Simulation summary

We ran mBEEF on substitutional Zn on the Al site (site 1 of 4) in Co3Cu4Al7 (space group P4/mmm) (Zn doping level: 14.3%) and found that its DOS within ~0.4 eV of E_F is 0.271 states/eV per atom, its spin polarization ratio near the Fermi energy is 13.61 %, its cell spin magnetic moment is 1.765 μB and its max. atomic spin moment m_s is 0.803 μB.

When neutral Cu on the Au site (site 1 of 7) in Au13Cu3 (space group Amm2) (periodic cell with 32 atoms) is calculated with DFT-r2SCAN, the DOS within ~0.4 eV of E_F is 0.257 states/eV per atom.